First-principles data

PW6B95-D3(BJ)//ωB97X-D3(BJ) run on gas-phase silyl group transfer between Pt(CH2CHCH2)2 and Si2H6 producing Pt(CH2CHCH2)(SiH3) and SiH3CH2CHCH2 (remark: not checked against measurements) finished: enthalpy of the singlet transition state for step 2 of 2 relative to the separated reactants at 298 K = 10.2 kJ mol⁻¹
r2SCAN run on C at the Σ11 (113)[1-10] symmetric tilt grain boundary in fcc Cu, most stable site, one solute atom per 0.85 nm² finished: closest C-Cu separation at the solute atom = 1.98 Å, QTAIM charge of the C solute = -1.03 e, V_Voronoi of the C solute = 7.5 Å3
LAK + Boltzmann transport with a constant mean free path run on Zr3Al4C6 (space group R-3m), at the r2SCAN equilibrium geometry (remark: not checked against measurements) finished: orbital magnetoresistance with the field perpendicular to the current (three-axis average, field × mean free path = 100 T nm) = 3.1 %, orbital magnetoresistance with the field perpendicular to the current (three-axis average, field × mean free path = 1000 T nm) = 91 %, longitudinal orbital magnetoresistance Δρ/ρ at Bℓ = 100 T nm, averaged over three axes = 1.5 %, longitudinal orbital magnetoresistance Δρ/ρ at Bℓ = 1000 T nm, averaged over three axes = 29 %
LC-ωPBE-D3(BJ)/SMD//B3LYP-D4 run on the aqueous cleavage of the Si-C bond of SiF3-CH3 (a cluster model of a low-k organosilicate) by water, 3 further explicit waters, in pure water, associative path (remark: this method missed its lab check; the change with temperature is unreliable) finished: decadic logarithm of the Eyring–Polanyi rate per bond in s⁻¹ at 80 °C in neat water = -10.6, decadic logarithm of the Eyring–Polanyi rate per bond in s⁻¹ at 160 °C in neat water = -7.8
ωB97M-V//ωB97X-D3(BJ) run on gas-phase dissociative electron attachment e⁻ + GaMe2(hfac) → GaMe(hfac)⁻ + CH3, hfac: hexafluoroacetylacetonato (remark: not checked against measurements; a ground state's spin is unsure) finished: thermochemical reaction threshold ΔE(0 K) = 1.41 eV
r2SCAN run on amorphous InGaO_x (In/Ga = 3/1), O atom (bonded to 2 In and 1 Ga; 3.38 Å from the defect) at interstitial H (charge -1; as H on metal; nearest metals In at 1.7 Å, Ga at 2.3 Å, In at 3.0 Å, Ga at 3.2 Å and Ga at 3.2 Å) (remark: such values missed their lab check; a learned potential made the glass; the structure isn't a minimum in HSE06; usually not the lowest form at this charge; includes a lasting rearrangement of the glass) finished: C_Q(¹⁷O) = 5.67 MHz, asymmetry parameter η of the electric field gradient tensor = 0.34
PBEsol run on hydroxyl-covered monoclinic ZrO2(-111) with 4.5 bridged OH groups per nm², band of the O-H stretch of OH bonded to two Zr (one mode per cell) at the reacting site before the step O-H* + SiMe3(NMe2) → O-SiMe3* + HNMe2, 1.3 nm² surface cell (remark: not checked against measurements; rough, from few k-points) finished: I_IR per cell (in-plane, x + y) = 29 km/mol
r2SCAN on r2SCAN+rVV10 geometries run on β-Si3N4 (0001) facet functionalized with NH2 at 6.0/nm² and NH at 6.0/nm², N atom (in BClH2N; bonded to 2 H and B; donating an H bond to N) of the adsorbed product of the step N-BCl2* + NH3 → N-BCl(NH2)* + HCl (earlier: BCl3 binds at N-H and loses Cl as HCl), adsorption density 0.67 nm⁻² (remark: the product may have lower forms) finished: ground-state QTAIM charge of N = -1.67 e, final-state partial charge on N from Bader analysis, including the charge of the core hole = -1.47 e, Bader electron gain ΔN of the adsorbate in response to core ionization (overestimates the transferred charge) = 0.19
transition-state theory on r2SCAN+rVV10 run on amorphous SiO2 with 4.1×10¹⁴ OH/cm², MoO2Cl2 adsorbed on a full inhibitor layer of pyridine (bound by pyridine → pyridine*; 2.1 per nm²), less one molecule per cell,, surface cell area 1.45 nm² (remark: not checked against measurements; one patch of a glass that a learned potential made; the slab has a lower form; with estimated vibrations) finished: activation energy for molecular desorption from the Arrhenius equation at 400 °C = 0.95 eV, log10(ν_des / s⁻¹) for desorption of the intact molecule at 400 °C = 17.3, log10 k_des (k_des in s⁻¹) for desorption of the intact molecule at 250 °C = 8.1, log10 k_des (k_des in s⁻¹) for desorption of the intact molecule at 400 °C = 10.2, log10 k_des (k_des in s⁻¹) for desorption of the intact molecule at 550 °C = 11.5
PBEsol run on fluorine at the coincidence-lattice interface of iridium (111) with the nitrogen-terminated (111) face of TiN, one impurity atom per 1.02 nm², near-coincidence match of 16:13 surface cells, in-plane rotation 13.9°, misfit accommodated by straining TiN 0.8% and 0.8% (remark: the same calculation in r2SCAN missed its lab check; an idealized interface, with no sites tried inside the TiN) finished: solute-induced change in the work of separation per solute atom in the Rice-Wang model, solute on the TiN side after fracture (negative = embrittling) = -2.24 eV
optB88-vdW//rev-vdW-DF2 run on CH3CH2O adsorbed on Mo(110) precovered with 5.3 Br per nm², 1.12 nm² cell (remark: the same calculation in rev-vdW-DF2 missed its lab check on clean surfaces; the layer rearranges into a higher form than its reference, and a lower one may exist) finished: formation energy relative to CH4(g), H2O(g) and H2(g) = 0.18 eV, adsorption energy relative to that on the clean surface (positive = destabilized) = 0.44 eV
PBEsol run on a-Al2O3 surface at a coverage of 7.2 OH/nm², band of the antisymmetric deformation of CH3 bonded to Si (6 modes per cell) at the reacting site after the step O-H* + SiMe3(NMe2) → O-SiMe3* + HNMe2, 1.1 nm² surface cell (remark: not checked against measurements; one small patch, and a learned potential made the glass; the product may have lower forms) finished: infrared intensity per cell for polarization perpendicular to the surface = 3.7 km/mol
HSE06 run on indium(III) phosphide, Ni_i defect (remark: a lower state may be missing; this method missed its lab check on levels) finished: 0–0 transition energy for hole capture starting from charge state 0 = 1.05 eV, reorganisation energy λ for hole capture by a centre of charge 0 = 0.23 eV, mean phonon energy ħω for hole capture at q = 0 = 22 meV, lower bound on the Huang–Rhys factor S for hole capture in charge state 0 = 10.4, classical nonradiative hole-trapping barrier (defect charge 0 before capture) = 0.72 eV, vertical emission energy for radiative hole capture by the 0 state = 0.82 eV
scalar-relativistic Hartree-Fock run on isolated neutral B–Rh atom pair, different orbitals for different spins, lowest state found (remark: unlike r2SCAN's) finished: number of unpaired electrons (n_α − n_β) at r = 0.8 Å = 2
HSE06 on r2SCAN geometries run on amorphous InGaZnO4 (cooled at 3 K/ps), In atom (neighbours O at 2.19, 2.20, 2.22, 2.24 and 2.32 Å; nearest metal Zn at 3.05 Å; 1.97 Å from the defect) with the most spin in its sphere at an O vacancy (charge +1; the missing O was bonded to 2 In and 1 Ga; nearest metals In at 2.0 Å, Ga at 2.0 Å, In at 2.1 Å, Ga at 3.3 Å and Zn at 3.5 Å) (remark: not checked against measurements; a learned potential made the glass; it may ionize in a larger cell; this method's Ga and In couplings were 30 to 70% too small in two measured radicals; the isotropic part lacks core polarization; this form is never the stable one in HSE06) finished: isotropic ¹¹⁵In HFCC = 3670 MHz, principal value of A(¹¹⁵In) with the smallest magnitude = 3600 MHz, ¹¹⁵In hyperfine interaction along the principal axis of second-strongest coupling = 3604 MHz, largest-magnitude principal value of the ¹¹⁵In hyperfine tensor = 3807 MHz
DD-PBE0 on HSE06 geometries run on silicon, Zn_Si-Zn_Si pair, charge +1, spin 1/2, about C2h symmetry, nucleus: Si with 4 Si at 2.35 to 2.36 Å, 3.82 Å from the atom with the most spin, mean of 2 alike (remark: probably depends on the cell's size; sensitive to the k-mesh) finished: atomic spin population (Voronoi partitioning) = 0.014 electrons
r2SCAN on r2SCAN+rVV10 geometries run on Ir(111) (clean surface), surface Ir atom (bonded to 9 Ir, and to C of the adsorbate; 0.2 Å above the adsorbate-free surface's top heavy atom) beside intact adsorbed Mo(CO)6, adsorption density 0.98 nm⁻² (remark: at best metastable, as a reacted form is lower) finished: ground-state QTAIM charge of Ir = -0.05 e, final-state partial charge on Ir from Bader analysis, including the charge of the core hole = -0.19 e
HSE06 (relaxed in HSE06) run on one N atom replacing one O atom in amorphous In-Zn oxide (In:Zn atomic ratio 2:1), at an O site with original In–O bond lengths of 2.10, 2.18, 2.26 and 2.26 Å (remark: a learned potential made the glass; not checked against measurements, and a related check on crystals missed; the RPA puts such levels lower in energy; one site in one model) finished: transition level (-1/+1) below E_c = 0.11 eV
r2SCAN+rVV10 run on ferroelectric Pca2_1 Hf0.5Zr0.5O2(001) film sandwiched between N-terminated TaN(111) electrodes under short-circuit conditions, 8 cation planes thick, ordered alloy, rock-salt TaN strained to fit the film, abrupt single-domain model, polarization counted from cubic fluorite, polarity named as it started (remark: not checked against measurements) finished: bulk value of the average out-of-plane cation–anion polar shift = 0.29 Å
PBEsol on HSE06 geometries run on SiO2 on the polar faces of 4H-SiC, O vacancy (charge +2; 3.8 Å into the amorphous SiO2 from the interface at the C face (000-1) of 4H-SiC; nearest its centre are O at 2.3 Å, Si at 2.6 Å and O at 2.8 Å) in a stack (remark: atoms' shifts narrowly missed their lab check; one small model of the interface; atoms move off their sites) finished: initial-state shift in the 2p binding energy of one silicon atom caused by the defect centered 3.5 Å away = 1.13 eV, initial-state shift in the 2p binding energy of one silicon atom caused by the defect centered 3.6 Å away = 1.04 eV, initial-state shift in the 2p binding energy of one silicon atom caused by the defect centered 3.8 Å away = 0.99 eV, initial-state shift in the 2p binding energy of one silicon atom caused by the defect centered 3.9 Å away = 0.72 eV, initial-state shift in the 1s binding energy of one oxygen atom caused by the defect centered 3.9 Å away = 1.06 eV
ωB97M-V/SMD//B3LYP-D4 with no outer waters run on [Al(H2P2O7)(H2O)5]⁺ in aqueous solution, octahedral, singlet, ligand bound by 1 phosphoryl O, protonated at phosphoryl O ×2; ligand, in any protonation state: pyrophosphate finished: HOMO level = -10.797 eV, LUMO energy (may be a diffuse state) = 0.374 eV, continuum solvation energy = -544.6 kJ mol⁻¹, μ (center-of-mass origin) = 29.79 D
DD-r2SCAN run on monoclinic hafnium dioxide (space group P21/c), H_i-N_O pair, O site with 3 Hf ligands, mean bond length 2.08 Å, net spin moment 1 μB when the charge is +3 and 0 μB when it is +2, metastable geometry at charge +3 (remark: it has rearranged away from the named sites; one charge is never the lowest (negative U); the pair isn't bound at some charges; such values missed their lab check) finished: E_em^vert (e⁻ capture, initial q = +3) = 4.11 eV
r2SCAN run on interstitial Na in amorphous Nb2O5, charge state +1, ground-state site in each structural model, averaged over models (remark: a learned potential made the glass) finished: Bader partial charge of sodium = 0.91 e, total spin moment M_tot = 0 Bohr magnetons
HSE06 ΔSCF on r2SCAN geometries run on non-crystalline In–Ga–Zn oxide with [In]:[Ga]:[Zn] = 3:1:2, O atom (neighbours Zn at 2.01 Å (which has 5 O), In at 2.06 Å (4 O), In at 2.10 Å (6 O); 2.47 Å from the defect) at an O vacancy holding one H (charge +1; as H on metal; the missing O was bonded to 3 In and 1 Zn; nearest metals Zn at 1.8 Å, In at 2.1 Å, In at 2.5 Å, In at 2.6 Å and Zn at 3.6 Å) (remark: not checked against measurements; a learned potential made the glass; without the cell's charged background, about 0.2 eV higher per unit of positive charge) finished: ΔE_B(O 1s) with respect to the pristine-film O average = -0.53 eV